Formula & Symmetry & System & Method & Remark & Quadrupole coupling eQVzz/h of ⁹¹Zr [MHz] \\
\hline
monoclinic ZrO2 & P21/c & vacancy of O next to a vacancy of O, charge -1, spin 1/2, on the O site with 4 Zr at a mean 2.21 Å and the O site with 4 Zr at a mean 2.21 Å, about Ci symmetry, nucleus: Zr with 7 O at 2.05 to 2.28 Å, 4.07 Å from the atom with the most spin, mean of 2 alike & r²SCAN on HSE06 geometries & not checked against measurements & -23.6 \\
HfZrO4 & Pc & Ti on Hf's site, polar orthorhombic phase, Hf and Zr in alternate (001) planes, charge +1, spin 1/2, about C1 symmetry, nucleus: Zr with 7 O at 2.03 to 2.29 Å, 2.29 Å from the atom with the most spin & DD-PBE0 on HSE06 geometries & not checked against measurements; a lower, rearranged state exists & -37.9 \\